Relaxed structures from a DFT study of Ta on Zr's site next to Y on Zr's site in ZrO2 (P21/c)

They can include metastable forms and reference structures, such as a clean host or a free molecule. Learned potentials proposed many of the starting structures, and made any amorphous part.

A periodic cell (O96TaYZr46, charge +1, net moment 1 μB), relaxed in HSE06:
144
Lattice="-4.2653 -10.3944 -5.2491 4.2653 -10.3944 5.2491 -11.1837 5.1972 5.2491" pbc="T T T"
Zr -3.356 -10.182 -3.713
O -4.902 -9.032 -2.746
O -4.493 -11.713 -2.52
O -4.451 -6.498 -2.498
O -2.61 -14.691 -1.842
O -7.787 -9.513 -1.826
O -2.6 -9.501 -1.83
O -2.584 -4.279 -1.827
Zr -6.056 -10.59 -1.533
Zr -6.061 -5.433 -1.514
Zr -3.809 -13.209 -1.102
Zr -8.973 -8.017 -1.08
Zr -3.798 -8.017 -1.086
O -7.247 -12.094 -0.819
O -2.098 -12.097 -0.779
O -12.407 -6.897 -0.784
O -7.265 -6.899 -0.771
O -2.098 -6.893 -0.792
O -1.972 -17.246 -0.711
O -0.272 -19.582 -0.171
O -5.38 -14.309 -0.13
O -0.211 -14.323 -0.112
O -10.541 -9.135 -0.1
O -5.384 -9.13 -0.128
O -0.225 -9.13 -0.132
O -10.533 -3.938 -0.127
O -5.378 -3.949 -0.124
O -0.235 -3.918 -0.114
O -4.917 -11.653 0.112
O -10.079 -6.468 0.13
O -4.931 -6.468 0.12
O -3.036 -13.921 0.78
O -8.203 -8.695 0.8
O -3.048 -8.697 0.785
O -13.382 -3.483 0.788
O -8.205 -3.513 0.776
O -3.051 -3.454 0.785
Zr -1.199 -17.891 1.119
Zr -6.482 -12.77 1.086
Zr -1.347 -12.78 1.105
Zr -11.641 -7.581 1.108
Zr -6.496 -7.58 1.107
Zr -1.342 -7.57 1.091
Zr -11.64 -2.384 1.092
Zr -6.522 -2.404 1.093
Zr -1.336 -2.376 1.101
Zr -4.264 -15.375 1.521
Zr 0.94 -15.341 1.536
Zr -9.397 -10.181 1.528
Zr -4.242 -10.182 1.527
Zr 0.897 -10.194 1.527
Zr -9.409 -4.987 1.53
Zr -4.259 -4.977 1.524
Zr 0.884 -4.977 1.529
Zr -4.359 0.132 1.581
O -7.687 -11.29 1.825
O -2.543 -11.307 1.849
O -12.85 -6.097 1.84
O -7.703 -6.101 1.848
O -2.591 -6.099 1.825
O -7.689 -0.904 1.846
O -2.54 -0.825 1.769
O -2.572 -16.587 1.854
O -5.819 -14.264 2.493
O -0.668 -14.259 2.513
O -10.957 -9.055 2.505
O -5.81 -9.066 2.504
O -0.661 -9.102 2.462
O -10.978 -3.866 2.495
O -5.834 -3.859 2.511
O -0.681 -3.827 2.501
O -5.853 1.332 2.547
O -10.515 -11.754 2.737
O -5.359 -11.737 2.736
O -0.279 -6.451 2.665
O -10.503 -1.342 2.738
O -5.374 -16.934 2.756
O -0.195 -11.735 2.76
O -10.518 -6.53 2.755
O -5.372 -6.528 2.75
O -5.371 -1.336 2.751
O -8.64 -14.693 3.403
O -3.482 -14.703 3.401
O -8.641 -9.509 3.427
O -3.477 -9.499 3.417
O -8.645 -4.299 3.416
O -3.505 -4.294 3.408
O -8.652 0.879 3.43
O 1.779 -9.611 3.468
Zr -6.934 -15.819 3.723
Zr -12.067 -10.595 3.722
Zr -6.93 -10.621 3.717
Zr -1.776 -10.61 3.737
Zr -12.083 -5.415 3.732
Zr -6.938 -5.414 3.727
Zr -1.808 -5.405 3.716
Zr -12.066 -0.22 3.723
Zr -6.957 -0.221 3.752
Zr -9.831 -13.22 4.136
Zr -4.695 -13.22 4.138
Zr 0.44 -13.224 4.144
Zr -9.834 -8.011 4.149
Zr -4.689 -8.019 4.147
Y 0.467 -7.947 4.113
Zr -9.851 -2.821 4.149
Zr -4.7 -2.821 4.164
Zr -9.83 2.37 4.161
O -8.119 -12.122 4.442
O 2.227 -12.069 4.399
O -2.989 -12.102 4.46
O -8.137 -6.887 4.479
O -2.984 -6.913 4.454
O -8.141 -1.716 4.481
O -6.268 -9.135 5.126
O -6.268 -3.936 5.145
O -1.119 -9.187 5.225
O -10.948 -1.26 5.348
O -10.984 3.967 5.331
O -5.802 -11.665 5.365
O -0.657 -11.705 5.375
O -10.842 -11.649 5.39
O -10.946 -6.46 5.387
O -5.798 -6.467 5.387
O -0.702 -6.425 5.397
O -5.811 -1.27 5.373
O -9.07 -8.659 6.05
O -3.946 -8.695 6.044
O -3.931 -3.495 6.034
O -9.091 1.716 6.041
O -9.102 -3.498 6.071
O 1.317 -8.745 6.163
Zr -7.352 -7.589 6.344
Zr -2.234 -7.588 6.353
Zr -7.392 -2.389 6.361
Zr -5.131 -10.187 6.77
Zr -5.128 -4.976 6.774
O -8.549 -11.272 7.082
O -8.517 -6.068 7.129
O -3.448 -6.107 7.093
O -8.593 -0.906 7.099
O -6.686 -9.049 7.754
O -6.746 -3.918 7.779
O -6.288 -6.502 8.044
Ta -7.818 -5.446 8.967

A periodic cell (O96TaYZr46), relaxed in HSE06:
144
Lattice="-4.2653 -10.3944 -5.2491 4.2653 -10.3944 5.2491 -11.1837 5.1972 5.2491" pbc="T T T"
Zr -3.365 -10.183 -3.72
O -4.916 -9.063 -2.752
O -4.465 -11.722 -2.511
O -4.483 -6.523 -2.495
O -2.61 -14.698 -1.836
O -7.773 -9.524 -1.798
O -2.598 -9.493 -1.839
O -2.592 -4.284 -1.841
Zr -6.053 -10.613 -1.527
Zr -6.061 -5.42 -1.521
Zr -3.803 -13.212 -1.101
Zr -8.965 -8.018 -1.092
Zr -3.809 -8.017 -1.1
O -7.252 -12.099 -0.788
O -2.091 -12.096 -0.785
O -12.409 -6.895 -0.782
O -7.257 -6.903 -0.787
O -2.105 -6.89 -0.789
O -1.994 -17.257 -0.74
O -0.261 -19.611 -0.19
O -5.382 -14.298 -0.13
O -0.221 -14.333 -0.113
O -10.537 -9.131 -0.109
O -5.382 -9.124 -0.127
O -0.222 -9.13 -0.139
O -10.529 -3.933 -0.125
O -5.376 -3.929 -0.128
O -0.229 -3.934 -0.119
O -4.92 -11.649 0.115
O -10.077 -6.462 0.126
O -4.932 -6.458 0.122
O -3.048 -13.892 0.788
O -8.207 -8.684 0.804
O -3.048 -8.697 0.781
O -13.376 -3.494 0.784
O -8.199 -3.49 0.792
O -3.036 -3.483 0.761
Zr -1.355 -17.957 1.113
Zr -6.487 -12.771 1.092
Zr -1.347 -12.774 1.104
Zr -11.64 -7.577 1.105
Zr -6.493 -7.577 1.102
Zr -1.343 -7.572 1.094
Zr -11.646 -2.383 1.09
Zr -6.489 -2.372 1.097
Zr -1.336 -2.379 1.113
Zr -4.267 -15.364 1.526
Zr 0.904 -15.379 1.527
Zr -9.399 -10.176 1.525
Zr -4.245 -10.175 1.525
Zr 0.901 -10.188 1.517
Zr -9.399 -4.976 1.523
Zr -4.255 -4.972 1.519
Zr 0.885 -4.987 1.531
Zr -4.255 0.23 1.533
O -2.555 -16.484 1.848
O -7.692 -11.288 1.83
O -2.546 -11.302 1.842
O -12.847 -6.094 1.836
O -7.697 -6.092 1.838
O -2.595 -6.109 1.831
O -7.693 -0.894 1.839
O -2.542 -0.915 1.838
O -5.828 -14.258 2.501
O -0.67 -14.257 2.511
O -10.96 -9.055 2.503
O -5.82 -9.063 2.501
O -0.662 -9.107 2.453
O -10.973 -3.862 2.492
O -5.831 -3.86 2.502
O -0.679 -3.834 2.503
O -5.828 1.341 2.536
O -10.514 -11.752 2.735
O -5.362 -11.732 2.742
O -0.195 -11.735 2.746
O -10.515 -6.53 2.749
O -0.279 -6.456 2.67
O -10.511 -1.336 2.737
O -5.37 -1.336 2.747
O -5.373 -16.924 2.756
O -5.374 -6.528 2.752
O -8.646 -14.69 3.406
O -3.496 -14.69 3.42
O 1.787 -9.61 3.416
O -8.645 -9.509 3.423
O -3.489 -9.496 3.412
O -8.646 -4.304 3.417
O -3.498 -4.282 3.398
O -8.643 0.887 3.424
Zr -6.938 -15.813 3.723
Zr -12.068 -10.612 3.73
Zr -6.935 -10.622 3.719
Zr -1.774 -10.605 3.734
Zr -12.081 -5.413 3.723
Zr -6.937 -5.414 3.725
Zr -1.805 -5.407 3.717
Zr -12.079 -0.222 3.721
Zr -6.93 -0.219 3.73
Zr -9.853 -13.218 4.147
Zr 0.443 -13.22 4.138
Zr -9.841 -8.016 4.149
Zr -4.692 -8.017 4.147
Zr -9.846 -2.815 4.144
Zr -4.7 -2.81 4.149
Zr -4.691 -13.209 4.152
Y 0.456 -7.979 4.152
Zr -9.832 2.366 4.164
O -8.13 -12.116 4.447
O 2.22 -12.056 4.407
O -2.982 -12.09 4.466
O -8.139 -6.896 4.467
O -3.001 -6.899 4.457
O -8.135 -1.709 4.467
O -6.273 -9.135 5.123
O -6.266 -3.931 5.132
O -1.19 -9.178 5.193
O -10.95 -1.268 5.349
O -10.983 3.947 5.34
O -10.885 -11.679 5.39
O -5.809 -11.66 5.368
O -0.629 -11.677 5.364
O -10.943 -6.463 5.378
O -5.811 -6.465 5.388
O -0.723 -6.404 5.397
O -5.809 -1.264 5.371
O -9.08 -8.685 6.042
O -3.958 -8.682 6.047
O -9.093 -3.498 6.049
O -3.935 -3.499 6.036
O -9.091 1.714 6.044
O 1.247 -8.715 6.134
Zr -7.367 -7.6 6.338
Zr -7.388 -2.384 6.35
Zr -2.23 -7.586 6.352
Zr -5.131 -10.181 6.773
Zr -5.13 -4.972 6.774
O -8.566 -11.286 7.083
O -8.522 -6.085 7.114
O -3.454 -6.108 7.099
O -8.588 -0.904 7.09
O -6.691 -9.051 7.753
O -6.747 -3.913 7.765
O -6.296 -6.503 8.048
Ta -7.824 -5.447 8.959

A periodic cell (O96TaYZr46, charge -1, net moment 1 μB), relaxed in HSE06:
144
Lattice="-4.2653 -10.3944 -5.2491 4.2653 -10.3944 5.2491 -11.1837 5.1972 5.2491" pbc="T T T"
Zr -3.38 -10.172 -3.728
O -4.947 -9.06 -2.74
O -4.485 -11.727 -2.516
O -4.478 -6.537 -2.502
O -2.608 -14.684 -1.836
O -7.768 -9.511 -1.812
O -2.621 -9.493 -1.843
O -2.605 -4.296 -1.834
Zr -6.053 -10.61 -1.525
Zr -6.046 -5.414 -1.528
Zr -3.819 -13.212 -1.105
Zr -8.958 -8.011 -1.092
Zr -3.806 -8.012 -1.094
O -2.107 -17.264 -0.773
O -7.246 -12.107 -0.798
O -2.152 -12.076 -0.791
O -12.387 -6.898 -0.79
O -7.248 -6.903 -0.789
O -2.113 -6.886 -0.787
O -0.274 -9.09 -0.177
O -0.275 -19.533 -0.113
O -0.231 -14.353 -0.119
O -5.387 -14.33 -0.124
O -10.531 -9.123 -0.112
O -5.383 -9.127 -0.119
O -10.526 -3.933 -0.13
O -5.375 -3.929 -0.121
O -0.232 -3.922 -0.123
O -4.931 -11.655 0.119
O -10.062 -6.458 0.116
O -4.923 -6.456 0.124
O -3.06 -13.894 0.785
O -8.204 -8.685 0.801
O -3.058 -8.683 0.799
O -13.358 -3.504 0.781
O -8.197 -3.492 0.792
O -3.05 -3.481 0.796
Zr -1.346 -17.971 1.1
Zr -6.496 -12.778 1.096
Zr -1.359 -12.782 1.091
Zr -11.639 -7.569 1.098
Zr -6.491 -7.575 1.101
Zr -1.325 -7.589 1.105
Zr -11.647 -2.381 1.092
Zr -6.488 -2.377 1.098
Zr -1.346 -2.37 1.097
Zr -4.253 -15.379 1.523
Zr 0.897 -15.375 1.522
Zr -9.404 -10.174 1.535
Zr -4.253 -10.175 1.527
Y 0.907 -10.211 1.532
Zr -9.402 -4.975 1.523
Zr -4.243 -4.978 1.53
Zr 0.899 -4.972 1.527
Zr -4.255 0.223 1.532
O -2.543 -16.479 1.843
O -7.691 -11.284 1.829
O -2.55 -11.283 1.828
O -12.853 -6.09 1.83
O -7.692 -6.094 1.841
O -2.537 -6.091 1.831
O -7.682 -0.881 1.821
O -2.547 -0.885 1.837
O -5.814 -14.257 2.498
O -0.675 -14.284 2.497
O -5.828 -9.058 2.503
O -10.968 -9.049 2.509
O -10.968 -3.863 2.481
O -5.819 -3.863 2.504
O -0.677 -3.859 2.5
O -5.822 1.343 2.516
O -0.73 -9.019 2.569
O -5.355 -16.926 2.745
O -5.368 -11.732 2.745
O -10.511 -6.524 2.727
O -5.362 -6.531 2.744
O -0.192 -6.519 2.74
O -10.515 -1.327 2.74
O -5.362 -1.335 2.746
O -0.273 -11.79 2.771
O -10.512 -11.735 2.751
O -8.625 -14.687 3.403
O -3.492 -14.697 3.418
O -8.643 -9.505 3.428
O -3.514 -9.52 3.427
O -8.642 -4.304 3.414
O -3.491 -4.31 3.418
O -8.638 0.901 3.412
O 1.737 -9.478 3.532
Zr -6.93 -15.808 3.714
Zr -12.086 -10.619 3.724
Zr -6.943 -10.623 3.724
Zr -1.782 -10.608 3.727
Zr -12.092 -5.414 3.72
Zr -6.937 -5.418 3.728
Zr -1.774 -5.428 3.718
Zr -12.085 -0.219 3.728
Zr -6.922 -0.209 3.723
Zr -9.866 -13.241 4.148
Zr -4.689 -13.211 4.149
Zr -4.691 -8.019 4.148
Zr -9.837 2.384 4.148
Zr 0.459 -13.211 4.151
Zr -9.858 -8.005 4.156
Zr 0.474 -8.044 4.155
Zr -9.836 -2.81 4.154
Zr -4.692 -2.82 4.152
O -2.978 -6.914 4.448
O -8.115 -1.68 4.426
O -8.141 -12.109 4.453
O -2.988 -12.101 4.462
O 2.18 -12.071 4.457
O -8.149 -6.884 4.481
O -6.258 -9.142 5.127
O -6.26 -3.935 5.13
O -1.123 -9.142 5.158
O -11.014 -6.534 5.298
O -10.977 3.952 5.346
O -10.947 -11.674 5.374
O -5.809 -11.665 5.371
O -0.656 -11.659 5.381
O -5.795 -6.469 5.36
O -0.66 -6.459 5.369
O -5.789 -1.254 5.366
O -10.958 -1.246 5.364
O -3.94 -8.681 6.045
O -3.936 -3.488 6.039
O -9.062 -3.392 6.002
O -9.089 1.724 6.043
O -9.096 -8.663 6.06
O 1.186 -8.654 6.086
Zr -2.221 -7.578 6.345
Zr -7.383 -2.373 6.334
Zr -7.347 -7.589 6.357
Zr -5.129 -10.18 6.776
Zr -5.142 -4.984 6.784
O -8.577 -11.29 7.082
O -3.408 -6.079 7.069
O -8.559 -0.858 7.072
O -8.395 -6.062 7.152
O -6.7 -9.061 7.755
O -6.722 -3.877 7.766
O -6.15 -6.529 8.001
Ta -7.788 -5.435 8.958

A periodic cell (O96TaYZr46, charge +1, net moment 1 μB), relaxed in DD-r2SCAN (20.6% exact exchange):
144
Lattice="-4.2734 -10.3983 -5.2344 4.2734 -10.3983 5.2344 -11.1317 5.1992 5.2344" pbc="T T T"
Zr -3.364 -10.187 -3.705
O -4.908 -9.029 -2.735
O -4.483 -11.717 -2.522
O -4.436 -6.498 -2.498
O -2.629 -14.721 -1.816
O -7.792 -9.545 -1.793
O -2.621 -9.528 -1.805
O -2.6 -4.302 -1.802
Zr -6.045 -10.586 -1.529
Zr -6.047 -5.427 -1.512
Zr -3.805 -13.207 -1.101
Zr -8.952 -8.013 -1.078
Zr -3.793 -8.011 -1.084
O -7.21 -12.124 -0.84
O -2.078 -12.125 -0.802
O -12.355 -6.924 -0.807
O -7.228 -6.925 -0.791
O -2.075 -6.918 -0.813
O -1.946 -17.279 -0.733
O -0.28 -19.59 -0.165
O -5.372 -14.316 -0.124
O -0.219 -14.327 -0.107
O -10.52 -9.138 -0.096
O -5.377 -9.133 -0.122
O -0.232 -9.133 -0.127
O -10.512 -3.94 -0.121
O -5.37 -3.948 -0.118
O -0.243 -3.918 -0.11
O -4.896 -11.653 0.103
O -10.043 -6.465 0.122
O -4.908 -6.465 0.112
O -3.04 -13.9 0.797
O -8.197 -8.668 0.822
O -3.054 -8.673 0.804
O -13.362 -3.453 0.808
O -8.199 -3.485 0.796
O -3.056 -3.428 0.803
Zr -1.181 -17.895 1.113
Zr -6.458 -12.777 1.082
Zr -1.338 -12.788 1.099
Zr -11.603 -7.585 1.104
Zr -6.472 -7.585 1.104
Zr -1.332 -7.576 1.087
Zr -11.602 -2.387 1.088
Zr -6.498 -2.408 1.089
Zr -1.329 -2.376 1.097
Zr -4.245 -15.384 1.516
Zr 0.944 -15.346 1.53
Zr -9.366 -10.188 1.522
Zr -4.226 -10.188 1.521
Zr 0.9 -10.201 1.521
Zr -9.378 -4.991 1.525
Zr -4.243 -4.981 1.519
Zr 0.887 -4.979 1.521
Zr -4.343 0.126 1.575
O -2.508 -0.79 1.738
O -2.539 -16.568 1.829
O -7.64 -11.265 1.797
O -2.512 -11.286 1.821
O -12.787 -6.067 1.809
O -7.655 -6.073 1.82
O -2.557 -6.073 1.795
O -7.642 -0.875 1.818
O -5.8 -14.265 2.491
O -0.664 -14.26 2.511
O -10.924 -9.053 2.503
O -5.792 -9.065 2.503
O -0.657 -9.104 2.46
O -10.945 -3.862 2.493
O -5.815 -3.856 2.51
O -0.678 -3.824 2.499
O -5.831 1.337 2.543
O -5.339 -16.941 2.742
O -10.466 -11.758 2.722
O -5.327 -11.741 2.721
O -0.177 -11.739 2.744
O -10.471 -6.532 2.739
O -5.338 -6.531 2.735
O -0.26 -6.454 2.65
O -10.455 -1.342 2.723
O -5.341 -1.34 2.737
O -8.621 -14.724 3.416
O -3.476 -14.729 3.412
O -8.623 -9.536 3.441
O -3.473 -9.526 3.427
O -8.626 -4.324 3.429
O -3.501 -4.322 3.421
O -8.635 0.856 3.443
O 1.772 -9.638 3.479
Zr -6.897 -15.817 3.711
Zr -12.017 -10.591 3.709
Zr -6.895 -10.616 3.707
Zr -1.756 -10.606 3.725
Zr -12.034 -5.409 3.72
Zr -6.902 -5.408 3.716
Zr -1.785 -5.4 3.705
Zr -12.015 -0.212 3.712
Zr -6.923 -0.214 3.742
Zr -9.787 -13.217 4.122
Zr -4.668 -13.216 4.126
Zr 0.456 -13.22 4.132
Zr -9.792 -8.005 4.136
Zr -4.66 -8.015 4.134
Y 0.484 -7.947 4.094
Zr -9.809 -2.814 4.137
Zr -9.789 2.381 4.148
Zr -4.672 -2.816 4.152
O -8.06 -12.15 4.406
O -2.946 -12.128 4.426
O 2.255 -12.093 4.365
O -8.078 -6.912 4.443
O -2.937 -6.939 4.418
O -8.082 -1.741 4.445
O -6.237 -9.137 5.117
O -6.238 -3.937 5.137
O -1.099 -9.19 5.212
O -5.758 -11.664 5.342
O -10.889 -1.254 5.325
O -10.927 3.975 5.307
O -0.629 -11.704 5.353
O -10.781 -11.643 5.366
O -10.887 -6.456 5.363
O -5.753 -6.465 5.365
O -0.668 -6.425 5.377
O -5.767 -1.265 5.351
O -3.928 -8.67 6.048
O -3.916 -3.468 6.04
O -9.064 1.75 6.046
O -9.041 -8.63 6.055
O -9.072 -3.469 6.078
O 1.32 -8.718 6.168
Zr -7.306 -7.592 6.327
Zr -2.2 -7.593 6.334
Zr -7.345 -2.393 6.343
Zr -5.092 -10.193 6.75
Zr -5.09 -4.981 6.755
O -8.477 -11.246 7.038
O -3.391 -6.081 7.049
O -8.448 -6.042 7.09
O -8.521 -0.875 7.053
O -6.644 -9.047 7.738
O -6.707 -3.916 7.765
O -6.233 -6.502 8.014
Ta -7.759 -5.439 8.941

A periodic cell (O96TaYZr46), relaxed in DD-r2SCAN (20.6% exact exchange):
144
Lattice="-4.2734 -10.3983 -5.2344 4.2734 -10.3983 5.2344 -11.1317 5.1992 5.2344" pbc="T T T"
Zr -3.37 -10.192 -3.71
O -4.919 -9.065 -2.739
O -4.453 -11.73 -2.512
O -4.47 -6.528 -2.495
O -2.628 -14.733 -1.806
O -7.777 -9.555 -1.77
O -2.615 -9.522 -1.811
O -2.607 -4.31 -1.814
Zr -6.04 -10.612 -1.523
Zr -6.046 -5.416 -1.518
Zr -3.798 -13.212 -1.098
Zr -8.943 -8.016 -1.089
Zr -3.803 -8.014 -1.097
O -1.962 -17.302 -0.767
O -7.215 -12.129 -0.806
O -2.068 -12.127 -0.806
O -12.357 -6.924 -0.803
O -7.219 -6.933 -0.808
O -2.083 -6.918 -0.809
O -0.268 -19.622 -0.181
O -5.374 -14.306 -0.123
O -0.228 -14.339 -0.106
O -10.514 -9.137 -0.102
O -5.374 -9.13 -0.12
O -0.228 -9.136 -0.132
O -10.507 -3.937 -0.117
O -5.367 -3.932 -0.12
O -0.235 -3.937 -0.113
O -4.896 -11.651 0.108
O -10.039 -6.462 0.119
O -4.909 -6.458 0.116
O -3.054 -13.871 0.808
O -8.199 -8.661 0.824
O -3.053 -8.676 0.801
O -13.353 -3.469 0.804
O -8.19 -3.466 0.812
O -3.039 -3.461 0.779
Zr -1.343 -17.97 1.108
Zr -6.463 -12.781 1.09
Zr -1.336 -12.785 1.1
Zr -11.6 -7.585 1.102
Zr -6.468 -7.585 1.099
Zr -1.332 -7.581 1.092
Zr -11.607 -2.389 1.087
Zr -6.464 -2.378 1.095
Zr -1.325 -2.385 1.109
Zr -4.248 -15.375 1.521
Zr 0.907 -15.389 1.523
Zr -9.366 -10.185 1.52
Zr -4.228 -10.184 1.521
Zr 0.905 -10.198 1.514
Zr -9.367 -4.983 1.519
Zr -4.239 -4.979 1.515
Zr 0.889 -4.993 1.526
Zr -4.239 0.224 1.53
O -2.517 -16.463 1.817
O -7.643 -11.266 1.803
O -2.514 -11.282 1.814
O -12.783 -6.069 1.808
O -7.647 -6.068 1.81
O -2.56 -6.086 1.804
O -7.645 -0.869 1.813
O -2.511 -0.89 1.813
O -5.809 -14.261 2.501
O -0.665 -14.259 2.511
O -10.925 -9.056 2.503
O -5.801 -9.064 2.501
O -0.657 -9.111 2.454
O -10.939 -3.861 2.492
O -5.812 -3.859 2.503
O -0.674 -3.835 2.503
O -5.809 1.343 2.535
O -5.338 -16.933 2.742
O -10.464 -11.759 2.721
O -5.328 -11.739 2.728
O -0.176 -11.742 2.732
O -10.466 -6.534 2.735
O -5.339 -6.533 2.738
O -0.259 -6.463 2.658
O -10.462 -1.34 2.724
O -5.336 -1.339 2.733
O -8.626 -14.722 3.42
O -3.49 -14.722 3.434
O 1.779 -9.641 3.432
O -8.625 -9.538 3.436
O -3.484 -9.526 3.425
O -8.626 -4.332 3.431
O -3.493 -4.31 3.411
O -8.624 0.86 3.438
Zr -6.901 -15.814 3.713
Zr -12.017 -10.611 3.72
Zr -6.899 -10.62 3.709
Zr -1.753 -10.604 3.723
Zr -12.03 -5.41 3.713
Zr -6.9 -5.41 3.715
Zr -1.781 -5.404 3.707
Zr -12.027 -0.217 3.711
Zr -6.895 -0.215 3.721
Zr -9.809 -13.218 4.136
Zr -4.662 -13.209 4.14
Zr 0.459 -13.219 4.128
Zr -9.797 -8.014 4.138
Zr -4.663 -8.015 4.137
Y 0.472 -7.98 4.139
Zr -9.803 -2.812 4.133
Zr -4.67 -2.806 4.139
Zr -9.789 2.373 4.152
O -8.071 -12.146 4.413
O -2.938 -12.121 4.432
O 2.251 -12.084 4.374
O -8.08 -6.924 4.434
O -2.955 -6.927 4.423
O -8.074 -1.737 4.433
O -6.241 -9.141 5.116
O -6.235 -3.935 5.127
O -1.171 -9.185 5.183
O -5.764 -11.662 5.347
O -0.599 -11.679 5.343
O -10.889 -1.266 5.328
O -10.924 3.952 5.317
O -10.825 -11.677 5.369
O -10.883 -6.462 5.356
O -5.765 -6.465 5.367
O -0.692 -6.404 5.376
O -5.763 -1.262 5.35
O -9.049 -8.66 6.048
O -3.92 -3.474 6.043
O -3.94 -8.66 6.053
O 1.246 -8.69 6.142
O -9.062 -3.472 6.058
O -9.062 1.745 6.052
Zr -7.32 -7.606 6.323
Zr -2.196 -7.593 6.334
Zr -7.34 -2.39 6.333
Zr -5.091 -10.19 6.754
Zr -5.092 -4.98 6.756
O -8.494 -11.264 7.041
O -8.513 -0.875 7.044
O -8.451 -6.06 7.075
O -3.397 -6.084 7.058
O -6.648 -9.051 7.738
O -6.708 -3.915 7.754
O -6.239 -6.507 8.019
Ta -7.763 -5.444 8.935

A periodic cell (O96TaYZr46, charge -1, net moment 1 μB), relaxed in DD-r2SCAN (20.6% exact exchange):
144
Lattice="-4.2734 -10.3983 -5.2344 4.2734 -10.3983 5.2344 -11.1317 5.1992 5.2344" pbc="T T T"
Zr -3.387 -10.181 -3.719
O -4.952 -9.062 -2.727
O -4.475 -11.734 -2.515
O -4.467 -6.541 -2.502
O -2.625 -14.715 -1.809
O -7.771 -9.54 -1.785
O -2.638 -9.521 -1.817
O -2.622 -4.321 -1.808
Zr -6.041 -10.61 -1.52
Zr -6.033 -5.411 -1.523
Zr -3.815 -13.213 -1.101
Zr -8.938 -8.01 -1.089
Zr -3.801 -8.011 -1.091
O -2.088 -17.295 -0.792
O -7.211 -12.137 -0.816
O -2.131 -12.107 -0.81
O -12.336 -6.927 -0.809
O -7.213 -6.932 -0.808
O -2.094 -6.912 -0.805
O -0.282 -9.096 -0.169
O -0.278 -19.545 -0.109
O -0.239 -14.36 -0.112
O -5.381 -14.338 -0.117
O -10.509 -9.13 -0.105
O -5.376 -9.134 -0.112
O -10.504 -3.937 -0.122
O -5.368 -3.933 -0.114
O -0.239 -3.926 -0.116
O -4.909 -11.658 0.113
O -10.026 -6.458 0.11
O -4.902 -6.456 0.117
O -3.067 -13.874 0.806
O -8.195 -8.664 0.821
O -3.064 -8.662 0.818
O -13.335 -3.48 0.801
O -8.19 -3.468 0.814
O -3.056 -3.46 0.815
Zr -1.338 -17.983 1.097
Zr -6.472 -12.789 1.094
Zr -1.348 -12.792 1.09
Zr -11.601 -7.577 1.096
Zr -6.467 -7.584 1.099
Zr -1.316 -7.598 1.102
Zr -11.608 -2.388 1.09
Zr -6.465 -2.383 1.097
Zr -1.336 -2.376 1.093
Zr -4.236 -15.39 1.519
Zr 0.899 -15.385 1.518
Zr -9.373 -10.183 1.53
Zr -4.236 -10.185 1.523
Y 0.911 -10.218 1.526
Zr -9.371 -4.983 1.52
Zr -4.227 -4.986 1.526
Zr 0.901 -4.98 1.522
Zr -4.238 0.217 1.527
O -2.51 -16.461 1.816
O -7.644 -11.264 1.803
O -2.518 -11.263 1.802
O -12.791 -6.066 1.803
O -7.645 -6.071 1.814
O -2.506 -6.07 1.806
O -7.634 -0.855 1.794
O -2.515 -0.861 1.812
O -5.796 -14.261 2.498
O -0.671 -14.287 2.497
O -10.934 -9.05 2.509
O -5.809 -9.059 2.503
O -10.935 -3.862 2.482
O -5.8 -3.863 2.504
O -0.673 -3.859 2.5
O -5.803 1.345 2.515
O -0.725 -9.021 2.567
O -5.323 -16.935 2.732
O -10.464 -11.741 2.738
O -5.335 -11.74 2.731
O -10.463 -6.529 2.714
O -5.329 -6.537 2.731
O -0.174 -6.525 2.726
O -10.467 -1.33 2.726
O -5.328 -1.338 2.732
O -0.256 -11.797 2.759
O -8.603 -14.716 3.415
O -3.488 -14.729 3.432
O -8.623 -9.533 3.44
O -3.509 -9.549 3.439
O -8.625 -4.333 3.429
O -3.486 -4.337 3.43
O -8.619 0.874 3.427
O 1.728 -9.501 3.54
Zr -6.895 -15.809 3.705
Zr -12.036 -10.617 3.714
Zr -6.907 -10.621 3.714
Zr -1.762 -10.608 3.717
Zr -12.042 -5.411 3.71
Zr -6.901 -5.415 3.718
Zr -1.754 -5.424 3.709
Zr -12.035 -0.214 3.718
Zr -6.887 -0.205 3.714
Zr -9.823 -13.239 4.137
Zr -4.662 -13.212 4.138
Zr 0.472 -13.211 4.14
Zr -9.814 -8.003 4.144
Zr -4.663 -8.017 4.137
Zr 0.486 -8.041 4.143
Zr -9.794 -2.806 4.143
Zr -4.664 -2.816 4.141
Zr -9.794 2.389 4.138
O -8.084 -12.137 4.421
O -2.945 -12.132 4.429
O 2.204 -12.098 4.427
O -8.09 -6.912 4.448
O -2.935 -6.941 4.416
O -8.053 -1.713 4.388
O -6.228 -9.147 5.119
O -1.106 -9.147 5.149
O -6.23 -3.939 5.122
O -5.764 -11.667 5.349
O -10.956 -6.533 5.279
O -5.751 -6.468 5.34
O -0.63 -6.459 5.348
O -5.745 -1.252 5.345
O -10.899 -1.244 5.342
O -10.919 3.955 5.325
O -10.888 -11.676 5.353
O -0.627 -11.661 5.36
O -3.92 -3.465 6.044
O -9.035 -3.363 6.01
O -9.059 1.751 6.05
O -3.924 -8.659 6.051
O -9.064 -8.641 6.066
O 1.189 -8.634 6.089
Zr -7.301 -7.597 6.341
Zr -2.189 -7.586 6.328
Zr -7.335 -2.38 6.318
Zr -5.09 -10.19 6.757
Zr -5.102 -4.991 6.765
O -8.508 -11.27 7.041
O -3.354 -6.057 7.029
O -8.487 -0.831 7.029
O -8.324 -6.039 7.113
O -6.66 -9.064 7.741
O -6.677 -3.874 7.749
O -6.097 -6.539 7.973
Ta -7.732 -5.434 8.931
